amorphous gallium zinc oxide with an atomic Ga:Zn ratio of 1:1, Ga atom (bonded to 4 O; 3.70 Å from the defect) at an O vacancy (charge +2; the missing O was bonded to 1 Ga and 3 Zn; nearest metals Ga at 2.2 Å, Zn at 2.7 Å, Zn at 2.8 Å, Zn at 2.8 Å and Zn at 3.1 Å) by HSE06 on r2SCAN geometries (remark: such values missed their lab check; a learned potential made the glass; includes a lasting rearrangement of the glass) → C_Q(⁷¹Ga) -15.0 MHz
amorphous indium gallium oxide with an atomic In:Ga ratio of 1:5, Ga atom (bonded to 5 O at 1.86 to 2.13 Å), pristine structure from quench run 7 by r2SCAN with semicore states (remark: such values missed their lab check; a learned potential made the glass; the sign means little, as η is near 1) → C_Q(⁷¹Ga) -15.1 MHz
amorphous indium gallium oxide with an atomic In:Ga ratio of 1:1, Ga atom (bonded to 5 O; 3.33 Å from the defect) at interstitial H (charge -1; as H on metal; nearest metals In at 1.8 Å, In at 2.2 Å, In at 2.5 Å, Ga at 3.0 Å and Ga at 3.2 Å) by r2SCAN (remark: such values missed their lab check; a learned potential made the glass; usually not the lowest form at this charge) → C_Q(⁷¹Ga) 10.2 MHz, electric-field-gradient (EFG) asymmetry η 0.43
amorphous In-Ga-Zn oxide (In:Ga:Zn = 2:1:2), Ga atom (bonded to 5 O at 1.83 to 2.09 Å), defect-free, quenched sample 7 by r2SCAN with semicore states (remark: such values missed their lab check; a learned potential made the glass) → C_Q(⁷¹Ga) -20.5 MHz
amorphous Ga2O3, Ga atom (bonded to 5 O; 3.89 Å from the defect) at an O vacancy (charge 0; the missing O was bonded to 3 Ga; nearest metals Ga at 1.4 Å, Ga at 1.5 Å, Ga at 2.8 Å, Ga at 3.2 Å and Ga at 3.3 Å) by LAK on r2SCAN geometries (remark: such values missed their lab check; a learned potential made the glass) → C_Q(⁷¹Ga) -7.0 MHz
amorphous gallium zinc oxide with an atomic Ga:Zn ratio of 5:1, Ga atom (bonded to 3 O and 1 H; to 4 O without the defect; 1.73 Å from the defect) at an O vacancy holding one H (charge +1; as H on metal; the missing O was bonded to 3 Ga; nearest metals Ga at 1.6 Å, Ga at 1.9 Å, Ga at 3.0 Å, Ga at 3.2 Å and Ga at 3.6 Å) by LAK on r2SCAN geometries (remark: such values missed their lab check; a learned potential made the glass; includes a lasting rearrangement of the glass) → C_Q(⁷¹Ga) -32.2 MHz
amorphous gallium zinc oxide with an atomic Ga:Zn ratio of 2:1, Ga atom (bonded to 4 O at 1.81 to 1.87 Å) (the 3rd highest in coupling of 3 such), pristine structure from quench run 3 by LAK on r2SCAN geometries (remark: such values missed their lab check; a learned potential made the glass) → C_Q(⁷¹Ga) -14.6 MHz
amorphous mixed oxide of indium, gallium and zinc in the atomic proportions 3:2:1, Ga atom (bonded to 4 O; 2.51 Å from the defect) at interstitial H (charge -1; as a hydroxyl; nearest metals Ga at 2.3 Å, Ga at 2.5 Å, In at 2.6 Å, In at 3.1 Å and In at 3.2 Å) by LAK on r2SCAN geometries (remark: such values missed their lab check; a learned potential made the glass; metals trap two of the electrons, and in HSE06 such forms are almost never as stable as charge +1; includes a lasting rearrangement of the glass) → C_Q(⁷¹Ga) 18.6 MHz
amorphous indium gallium oxide with an atomic In:Ga ratio of 1:2, Ga atom (bonded to 4 O; 3.67 Å from the defect) at an O vacancy (charge +2; the missing O was bonded to 1 In and 2 Ga; nearest metals In at 2.1 Å, Ga at 2.2 Å, Ga at 2.4 Å, Ga at 3.0 Å and Ga at 3.7 Å) by LAK on r2SCAN geometries (remark: such values missed their lab check; a learned potential made the glass; includes a lasting rearrangement of the glass) → C_Q(⁷¹Ga) -13.1 MHz
amorphous mixed oxide of indium, gallium and zinc in the atomic proportions 1:1:2, Ga atom (bonded to 4 O; 3.74 Å from the defect) at an O vacancy (charge 0; the missing O was bonded to 1 Ga and 3 Zn; nearest metals Ga at 1.4 Å, Zn at 1.7 Å, Zn at 1.7 Å, Zn at 2.3 Å and Zn at 3.3 Å) by LAK on r2SCAN geometries (remark: such values missed their lab check; a learned potential made the glass) → C_Q(⁷¹Ga) 21.9 MHz
amorphous indium gallium oxide with an atomic In:Ga ratio of 2:1, Ga atom (with a share of the trapped electrons; neighbours O at 1.90, 2.00 and 2.06 Å; H at 1.79 Å; nearest metal In at 2.75 Å; 1.5 Å from the defect) at an O vacancy holding one H (charge -1; as H on metal; the missing O was bonded to 2 In and 1 Ga; nearest metals Ga at 1.5 Å, In at 2.0 Å, In at 2.6 Å, In at 3.2 Å and Ga at 3.2 Å) by HSE06 on r2SCAN geometries (remark: such values missed their lab check; a learned potential made the glass; it may ionize in a larger cell; metals trap two of the electrons, and in HSE06 such forms are almost never as stable as charge +1) → C_Q(⁷¹Ga) -13.3 MHz, electric-field-gradient (EFG) asymmetry η 0.43
amorphous gallium zinc oxide with an atomic Ga:Zn ratio of 1:2, Ga atom (bonded to 4 O; 3.89 Å from the defect) at interstitial H (charge -1; as H on metal; nearest metals Zn at 1.7 Å, Zn at 1.8 Å, Zn at 1.9 Å, Zn at 2.6 Å and Zn at 3.3 Å) by LAK on r2SCAN geometries (remark: such values missed their lab check; a learned potential made the glass; usually not the lowest form at this charge; the sign means little, as η is near 1) → C_Q(⁷¹Ga) 11.8 MHz
amorphous mixed oxide of indium, gallium and zinc in the atomic proportions 2:3:1, Ga atom (bonded to 4 O; 2.52 Å from the defect) at an O vacancy (charge +2; the missing O was bonded to 1 In and 2 Ga; nearest metals In at 2.0 Å, Ga at 2.3 Å, Ga at 2.5 Å, Ga at 3.5 Å and Ga at 3.7 Å) by r2SCAN (remark: such values missed their lab check; a learned potential made the glass; includes a lasting rearrangement of the glass) → C_Q(⁷¹Ga) 21.3 MHz, electric-field-gradient (EFG) asymmetry η 0.78
amorphous mixed oxide of indium, gallium and zinc in the atomic proportions 1:3:2, Ga atom (bonded to 4 O; 2.43 Å from the defect) at an O vacancy with one H 3.8 Å away (charge -1; as H on metal; the missing O was bonded to 3 Ga; the metals nearest to the vacant site are Ga at 1.4 Å, In at 2.1 Å, Zn at 2.4 Å, Ga at 3.3 Å and Ga at 3.4 Å) by r2SCAN (remark: such values missed their lab check; a learned potential made the glass; metals trap two of the electrons, and in HSE06 such forms are almost never as stable as charge +1; the sign means little, as η is near 1) → C_Q(⁷¹Ga) 20.9 MHz, electric-field-gradient (EFG) asymmetry η 0.93
amorphous mixed oxide of indium, gallium and zinc in the atomic proportions 1:2:1, Ga atom (with a share of the trapped electrons; neighbours O at 1.89, 1.93 and 1.98 Å; nearest metal In at 2.60 Å; 2.78 Å from the defect) at interstitial H (charge -1; as a hydroxyl; nearest metals Zn at 2.3 Å, Zn at 2.4 Å, Zn at 2.6 Å, Ga at 2.8 Å and Ga at 3.5 Å) by HSE06 on r2SCAN geometries (remark: such values missed their lab check; a learned potential made the glass; metals trap two of the electrons, and in HSE06 such forms are almost never as stable as charge +1; includes a lasting rearrangement of the glass) → C_Q(⁷¹Ga) 22.1 MHz, electric-field-gradient (EFG) asymmetry η 0.69
amorphous mixed oxide of indium, gallium and zinc in the atomic proportions 3:1:1, Ga atom (bonded to 5 O at 1.82 to 2.29 Å), pristine structure from quench run 8 by LAK on r2SCAN geometries (remark: such values missed their lab check; a learned potential made the glass; the sign means little, as η is near 1) → C_Q(⁷¹Ga) -18.3 MHz
amorphous indium gallium oxide with an atomic In:Ga ratio of 3:1, Ga atom (bonded to 4 O; 3.64 Å from the defect) at an O vacancy (charge +2; the missing O was bonded to 3 In and 1 Ga; nearest metals In at 1.9 Å, In at 2.2 Å, Ga at 2.4 Å, In at 2.6 Å and In at 3.3 Å) by HSE06 on r2SCAN geometries (remark: such values missed their lab check; a learned potential made the glass) → C_Q(⁷¹Ga) 27.3 MHz
amorphous gallium zinc oxide with an atomic Ga:Zn ratio of 1:5, Ga atom (bonded to 4 O; 2.54 Å from the defect) at an O vacancy with one H 2.4 Å away (charge -1; as H on metal; the missing O was bonded to 4 Zn; the metals nearest to the vacant site are Zn at 1.6 Å, Zn at 1.6 Å, Zn at 1.8 Å, Zn at 2.3 Å and Zn at 3.2 Å) by LAK on r2SCAN geometries (remark: such values missed their lab check; a learned potential made the glass; the structure isn't a minimum in HSE06; it may ionize in a larger cell; metals trap two of the electrons, and in HSE06 such forms are almost never as stable as charge +1) → C_Q(⁷¹Ga) -14.4 MHz
amorphous mixed oxide of indium, gallium and zinc in the atomic proportions 4:1:1, Ga atom (neighbours O at 1.80, 1.83 and 1.90 Å; H at 1.69 Å; nearest metal Zn at 2.87 Å; 1.6 Å from the defect) at an O vacancy holding one H (charge +1; as H on metal; the missing O was bonded to 2 In, 1 Ga and 1 Zn; nearest metals Ga at 1.6 Å, Zn at 2.1 Å, In at 2.4 Å, In at 2.5 Å and Ga at 3.2 Å) by r2SCAN (remark: such values missed their lab check; a learned potential made the glass) → C_Q(⁷¹Ga) 23.0 MHz, electric-field-gradient (EFG) asymmetry η 0.76
a-InGaZnO4 (low density, 4.75 g/cc), Ga atom (bonded to 4 O; 3.92 Å from the defect) at interstitial H (charge -1; as a hydroxyl; nearest metals Zn at 2.6 Å, Zn at 2.7 Å, In at 3.0 Å, Ga at 3.5 Å and In at 3.8 Å) by r2SCAN (remark: such values missed their lab check; a learned potential made the glass; the structure isn't a minimum in HSE06; metals trap two of the electrons, and in HSE06 such forms are almost never as stable as charge +1; includes a lasting rearrangement of the glass; the sign means little, as η is near 1) → C_Q(⁷¹Ga) -11.8 MHz, electric-field-gradient (EFG) asymmetry η 0.99
amorphous mixed oxide of indium, gallium and zinc in the atomic proportions 1:4:1, Ga atom (bonded to 6 O; 3.73 Å from the defect) at an O vacancy (charge 0; the missing O was bonded to 1 In, 2 Ga and 1 Zn; nearest metals Ga at 1.5 Å, Zn at 1.8 Å, In at 2.3 Å, Ga at 2.8 Å and Zn at 3.1 Å) by LAK on r2SCAN geometries (remark: such values missed their lab check; a learned potential made the glass) → C_Q(⁷¹Ga) 23.2 MHz